Simulation summary

| Formula | Case | Method | Remark | Activation barrier from the separately adsorbed reactants [eV] |
|---|---|---|---|---|
| the reaction Ru(C6H6)(chd)* + O* → Ru(cyclo[CCHCHCHCHCH])(chd)* + OH* on Ru(10-15) | chd: 1,3-cyclohexadiene | RPBE//rev-vdW-DF2 | - | 1.36 |
| the reaction cyclo[C(CHCH)CCHCHCHCH]* + O* → cyclo[C(CHCH)CCCHCHCH]* + OH* on Mo(321) | - | RPBE//rev-vdW-DF2 | - | 1.04 |
| reaction step from Al(CH$_3$)$_3$Cl* and WCl$_5$* to Al(CH$_3$)$_2$Cl* and W(CH$_3$)Cl$_5$* on the W(110) facet | - | r2SCAN+rVV10//rev-vdW-DF2 | the same calculation in rev-vdW-DF2 missed its lab check; a bond is so stretched that an adsorbate may be little more than its pieces; the path may not begin at the reactant's pose; only an estimate, as no saddle converged; the top lies below the separated reactants or products | 2.11 |
| reaction Al(CH3CH(CH2)CH3)2* + ScCp2Cl* → Al(CH3CH(CH2)CH3)2Cl* + ScCp2* on Al/Sc-terminated Al3Sc(111) | - | r2SCAN+rVV10//rev-vdW-DF2 | the same calculation in rev-vdW-DF2 missed its lab check | 0.56 |
| the reaction MoO2Br2* + SiH3* → MoO2Br* + SiH3Br* on Si-terminated tetragonal MoSi2(112) | - | rev-vdW-DF2 | this method missed its lab check | 1.05 |
| reaction Ir(hfac)(CO)2* + O* → Ir(CO)2* + CF3C(O)2CHC(CF3)O* on Ir(111) | hfac: hexafluoroacetylacetonate | optB88-vdW//rev-vdW-DF2 | the same calculation in rev-vdW-DF2 missed its lab check; only an estimate, as no saddle converged | 2.11 |
| elementary step BH$_3$* + Cl* → BH$_2$* + HCl* on Rh(111) | - | optB88-vdW//rev-vdW-DF2 | the same calculation in rev-vdW-DF2 missed its lab check; probably too high; only an estimate, as no saddle converged | 1.51 |
| formation of Ti(N(CH$_3$)$_2$)2Cl* and Al(CH$_3$)$_3$Cl* from Ti(N(CH$_3$)$_2$)2Cl$_2$* and Al(CH$_3$)$_3$* on the Al termination of γ-TiAl(110) | - | RPBE//rev-vdW-DF2 | the saddle is only one stage's, and another may be higher; DFT didn't follow the whole path | 0.60 |
| the reaction Ti(CH3)Cl3* + H* → TiCl3* + CH4* on Si-terminated C54-TiSi2(111) | - | rev-vdW-DF2 | this method missed its lab check | 0.86 |
| AlH$_3$Cl* + CoCl* -> AlH$_2$Cl* + CoHCl* on Al/Co-terminated CoAl (110) | - | rev-vdW-DF2 | this method missed its lab check; the program warned about an electronic state | 1.43 |
| elementary step CH$_3$N(CH$_3$)CHO* + O* → CH$_3$N(CH$_3$)CO* + OH* on Cu(111) | - | optB88-vdW//rev-vdW-DF2 | the same calculation in rev-vdW-DF2 missed its lab check | 0.80 |
| elementary step CH$_3$N(C)CH$_2$CHCH$_2$* + O* → CH$_3$N(C)CH$_2$CCH$_2$* + OH* on Ni(111) | - | RPBE//rev-vdW-DF2 | - | 1.44 |
| the reaction NH3* + Cl* → NH2* + HCl* on Co/Si-terminated CoSi(100) | - | rev-vdW-DF2 | this method missed its lab check | 1.14 |
| the reaction Mo(N(CH3)2)(NH)* + H* → Mo(NH)* + HN(CH3)2* on Mo/N-terminated β-Mo2N(001) | - | optB88-vdW//rev-vdW-DF2 | the same calculation in rev-vdW-DF2 missed its lab check; the saddle is only one stage's, and another may be higher; a much lower path may exist; DFT didn't follow the whole path | 2.02 |
| WBr$_2$(a) + H(a) → WBr(a) + HBr(a) on tetragonal WSi$_2$(112) (Si-terminated) | - | rev-vdW-DF2 | this method missed its lab check; only an estimate, as no saddle converged | 1.60 |
| elementary step H$_2$O* + I* → HI* + OH* on Co(0001) | - | r2SCAN+rVV10//rev-vdW-DF2 | the same calculation in rev-vdW-DF2 missed its lab check | 1.58 |
| surface reaction TiBr$_4$* + AlH$_2$* ⟶ AlH$_2$Br* + TiBr$_3$* on the Al-terminated Al$_3$Ti(110) slab | - | optB88-vdW//rev-vdW-DF2 | the same calculation in rev-vdW-DF2 missed its lab check; the program warned about an electronic state | 0.22 |
| elementary step RuCl2(CO)3* + AlH2* → RuCl(CO)3* + AlH2Cl* on Al-terminated RuAl(100) | - | rev-vdW-DF2 | this method missed its lab check; only an estimate, as no saddle converged | 0.67 |
| Langmuir–Hinshelwood step H$_2$* + Cl* → HCl* + H* on Al/Ir-terminated IrAl(110) | - | optB88-vdW//rev-vdW-DF2 | the same calculation in rev-vdW-DF2 missed its lab check; only an estimate, as no saddle converged | 1.41 |
| the reaction CoCl2* + H* → CoCl* + HCl* on Co/Si-terminated CoSi2(110) | - | rev-vdW-DF2 | this method missed its lab check | 1.70 |
| surface reaction MoCl$_4$* + SiH$_3$* ⟶ MoCl$_3$* + SiH$_3$Cl* on the Si-terminated Mo$_3$Si(110) slab | - | rev-vdW-DF2 | this method missed its lab check | 0.74 |